Computed values

GeSe$_{2}$ [Fdd2, No. 43] (start: r²SCAN) was studied in GW (G0W0@r²SCAN), where its computed band gap E$_{g}$ equals 2.92 eV. In experiments on GeSe2 (amorphous), the optical gap is 2.24 eV (298 K, approximate). MoS$_{2}$ [P6$_{3}$/mmc, No. 194] was studied in DD-r²SCANH with spin-orbit coupling, where its computed band gap E$_{g}$ equals 1.16 eV. Within HSEsol, Cd$_{16}$Zn$_{16}$TeSe$_{31}$ [Imm2, No. 44] is found to have a computed band gap E$_{g}$ of 1.72 eV. Y$_{2}$Ti$_{2}$O$_{5}$S$_{2}$ [I4/mmm, No. 139] was studied in HSE, where its computed band gap E$_{g}$ equals 1.98 eV. When it is measured, the band gap is 1.9 eV. Within HSEsol, BaZn2O3 [Immm] is found to have a computed band gap E$_{g}$ of 3.19 eV. AlSe [R$\bar{3}$m, No. 166] was studied in HSE, where its computed band gap E$_{g}$ equals 1.73 eV. Within HSE, spinel CdAl$_{2}$O$_{4}$ [Fd$\bar{3}$m, No. 227] is found to have a computed band gap E$_{g}$ of 4.52 eV. PbSn$_{3}$Te$_{4}$ [Pm$\bar{3}$m, No. 221] was studied in HSE (remark: without spin-orbit coupling), where its computed band gap E$_{g}$ equals 0.21 eV. Within HSE, HfTi$_{2}$N$_{2}$ [Immm, No. 71] is found to have a computed band gap E$_{g}$ of 0.00 eV. Within HSE, Mg17Zn9NiO27 [R3m] is found to have a computed band gap E$_{g}$ of 4.57 eV. Rb2InGe4As7 [Cm] was studied in HSE, where its computed band gap E$_{g}$ equals 0.06 eV. Sc2Mg2Zr [I4/mmm] was studied in r²SCAN, where its computed band gap E$_{g}$ equals 0.00 eV. Within r²SCANh, NaLi$_{3}$Nb$_{8}$O$_{22}$ [P1, No. 1] is found to have a computed band gap E$_{g}$ of 4.11 eV. La$_{2}$Cu$_{2}$In [P4/mbm, No. 127] was studied in r²SCAN+rVV10, where its computed band gap E$_{g}$ equals 0.00 eV. Within r²SCAN+rVV10, GaCrTe$_{3}$ [R$\bar{3}$, No. 148] is found to have a computed band gap E$_{g}$ of 0.00 eV. Within DD-r²SCANH with spin-orbit coupling, CaZnO$_{2}$ [Pnma, No. 62] is found to have a computed band gap E$_{g}$ of 4.81 eV.